Computed values

According to mTASK, Ag3SbTe3 [R3c] has a calculated VBM–CBM gap of 1.13 eV.

At the PBEsol level, Mg4Rh3Cu [R-3m] shows a near-Fermi-level density of states (DOS, window half-width ≈ 0.2 eV) of 0.354 states/eV per atom, a Voigt–Reuss–Hill shear modulus of 55.23 GPa, a Young's modulus E in the Hill approximation of 142.8 GPa, a c11 of 205.4 GPa, a c12 of 78.24 GPa and a c13 of 59.84 GPa.